DFT results

With PBEsol, we obtain for a substitutional platinum atom (Pt_V) in bcc V (dopant: Pt, 6.25%) a DOS within ~0.4 eV of E_F of 1.320 states/eV per atom.
With r2SCAN-L, we obtain for arsenic on the phosphorus site (As_P) (8-fold site) in MgY2Rh4P3 in #21 (1 out of 9) a DOS within ~0.4 eV of E_F of 0.448 states/eV per atom.
Calculations on a neutral tellurium-on-scandium antisite (Te_Sc) (site 1 of 3) in Sc5AsTe5 in #12 (33-atom host supercell) with PBEsol yield a DOS within ~0.4 eV of E_F of 0.334 states/eV per atom.
With BEEF-vdW, we obtain for Mo2V2S3Se5 in #6 a DOS within ~0.4 eV of E_F of 0.547 states/eV per atom.
Calculations on the neutral gallium vacancy (V_Ga) (next to 8 Al and 4 Ga) in Ga5Al7 in #12 (36-atom host supercell) with PBEsol yield a DOS within ~0.4 eV of E_F of 0.413 states/eV per atom.
With PBEsol, we obtain for Ir substituting for Mo (site 1 of 2) in δ-MoN in P63mc (12.5% Ir) a DOS within ~0.4 eV of E_F of 0.389 states/eV per atom.
With SG4, we obtain for CsPd2F5 in #15 a DOS within ~0.4 eV of E_F of 0.537 states/eV per atom.
With HSEsol, we obtain for SnPd7Te8 in #156 (two dopants in close proximity) a DOS within ~0.4 eV of E_F of 0.439 states/eV per atom.
Calculations on Bi substituting for Y (12-fold site) in YSi3 in I4/mmm (1 in 8) with LDA yield a DOS within ~0.4 eV of E_F of 0.390 states/eV per atom.
Calculations on Fe8Pt in #139 with r2SCAN yield a DOS within ~0.4 eV of E_F of 0.539 states/eV per atom, a spin polarisation near the Fermi level of -54.13 % and a maximum site-projected spin moment of 2.914 μB.
With TM, we obtain for barium on the strontium site (Ba_Sr) in SrCa2YPt in #10 (1 out of 6) a DOS within ~0.4 eV of E_F of 0.808 states/eV per atom.
With r2SCAN, we obtain for niobium on the vanadium site (Nb_V) (next to 4 Al, 1 Mn and 9 V) in V4MnAl in #123 (1 out of 16) a DOS within ~0.4 eV of E_F of 1.002 states/eV per atom.